Calculated properties

Crystal; Symmetry; System; Functional; Remark; Result
orthorhombic hafnium monosilicide; Pnma, no. 62; silicon-site vacancy; LAK + defect scattering theory; "not checked against measurements; only the initial slope, as a whole at.% may add far less; spin-orbit coupling would change it"; residual resistivity in the dilute limit (averaged over directions) 98.0 μΩ cm per at.%
clean (110) facet of Mo; -; "reaction Hf(OtBu)4 → C16H35HfO4* + H* (by C-H scission; Hf(OtBu)4 = tetrakis(tert-butoxo)hafnium), cell footprint 1.54 nm²"; rev-vdW-DF2//r²SCAN+rVV10; not checked against measurements; reaction energy (from the separated reactants to the adsorbed products) -2.85 eV
CF2 on chlorinated monoclinic HfO2(-111) with 2.3 terminal and 6.9 bridging Cl per nm²; -; coverage 0.76 per nm², reacted: split into CFCl (with Cl from the surface, on Hf) and F (on Hf), 1 C-F bond opened; rev-vdW-DF2//r²SCAN+rVV10; "not checked against measurements; other products may be lower"; reactive adsorption energy from the gas (negative if exothermic) -0.90 eV
gas-phase dissociative electron attachment e⁻ + Me2S → SMe + CH3⁻; -; parent molecule: dimethyl sulfide; PBE0-D3(BJ)//ωB97X-D3(BJ); not checked against measurements; thermochemical threshold energy at 0 K 3.11 eV
the reaction H2O* + I* → HI* + OH* on Ir(111); -; -; r²SCAN+rVV10//rev-vdW-DF2; not checked against measurements; reaction energy (each species adsorbed separately) 2.19 eV
ScCl2⁺ + Cl + 2e⁻ channel in electron ionization of gaseous ScCl3; -; -; r²SCAN-D4//ωB97X-D3(BJ); not checked against measurements; thermochemical threshold energy at 0 K 12.22 eV
non-crystalline Ga-Zn oxide of metal composition Ga:Zn = 5:1; -; "O atom (bonded to 1 Ga and 3 Zn; 2.28 Å from the defect) at interstitial H (charge +1; as a hydroxyl; nearest metals Ga at 2.5 Å, Ga at 2.5 Å, Zn at 2.5 Å, Zn at 2.5 Å and Ga at 2.6 Å)"; HSE06 on r²SCAN geometries; "such values missed their lab check; a learned potential made the glass; includes a lasting rearrangement of the glass"; quadrupole coupling C_Q of ¹⁷O -2.08 MHz
bare GaN(10-10) slab; -; "etch step *NH2 + *NH → *N + NH3(g) (NH3 forming from NH2 and a neighbouring NH; once the site has reacted with 3 HF), computational cell spanning 0.99 nm² in the surface plane"; transition-state theory on r²SCAN+rVV10; "not checked against measurements; the initial surface may have a lower form; the products lie above the transition state"; "log10 of the rate constant of crossing the barrier in s⁻¹ (25 °C) -37.0; log10 of the rate constant of crossing the barrier in s⁻¹ (250 °C) -15.1; log10 of the rate constant of crossing the barrier in s⁻¹ (600 °C) -3.4"
non-crystalline InGaZnO4; -; "Zn atom (bonded to 3 O and 1 H; to 4 O without the defect; 1.85 Å from the defect) at an O vacancy holding one H (charge +1; as H on metal; the missing O was bonded to 2 Ga and 1 Zn; nearest metals Ga at 1.8 Å, Zn at 2.0 Å, Ga at 2.8 Å, Zn at 3.2 Å and In at 3.3 Å)"; DFT-r2SCAN; "not checked against measurements; a learned potential made the glass; without the cell's charged background, about 0.2 eV higher per unit of positive charge; with the core hole its sign may differ"; "initial-state Zn 1s binding-energy shift (relative to its element's mean in the defect-free film) 1.04 eV; initial-state Zn 1s binding-energy shift (relative to the same atom without the defect) 0.99 eV"
single S atom adsorbed on free-standing puckered GeS monolayer; -; -; dielectric-dependent range-separated hybrid r²SCAN; a charge is only barely stable; "most stable charge with Fermi level in mid gap 0.00 e; highest stable charge 2 e; lowest stable charge -2 e"
180° domain wall on the (21-30) plane in wurtzite SiC; -; kinked IDB*, kink spacing 2½ cells, migrating by kink motion, +4% biaxial strain perpendicular to the polar axis; LDA on r²SCAN+rVV10 geometries; not checked against measurements; "wall energy 444.3 mJ/m²; barrier for the whole wall to move one step 309.0 mJ/m²"
loss of Cl⁺ from gas-phase AsF2Cl⁺ leaving neutral AsF2; -; -; ωB97M-V//ωB97X-D3(BJ); not checked against measurements; dissociation energy at 0 K 5.00 eV